DFT results

compound & space group & case & theory & remark & result \\
\hline
GaBNAs & P-6m2 & - & PBE+D3(BJ) & - & lowest optical phonon frequency at Γ (imaginary shown as negative) 34.25 cm-1 \\
cassiterite (tin(IV) oxide) & - & - & MS2 & - & lowest optical phonon frequency at Γ (imaginary shown as negative) 110.3 cm-1 \\
HfMo2N3 & P-3m1 & - & MACE-MPA-0 (machine-learned potential) & - & lowest optical phonon frequency at Γ (imaginary shown as negative) -53.30 cm-1 \\
Pb₂NI & R3̄m, #166 & - & PBE & - & lowest optical phonon frequency at Γ (imaginary shown as negative) 33.91 cm-1 \\
cobaltous sulfate & Cmcm, #63 & under 4.5 GPa pressure & PBE & doubtful & lowest optical phonon frequency at Γ (imaginary shown as negative) 100.2 cm-1 \\
trigonal Te & P3121 & - & LDA & - & lowest optical phonon frequency at Γ (imaginary shown as negative) 81.51 cm-1 \\
hexagonal trirubidium antimonide & - & - & r2SCAN & - & lowest optical phonon frequency at Γ (imaginary shown as negative) 30.77 cm-1 \\
ordered W₀.₂₅Mo₀.₇₅S₂ & Cm, #8 & [001] axis strained uniaxially by +1% & PBE+D3(BJ) & - & lowest optical phonon frequency at Γ (imaginary shown as negative) 34.90 cm-1; mean clamped-ion dielectric constant 12.83; n_avg (long-wavelength limit, mean over directions) 3.582 \\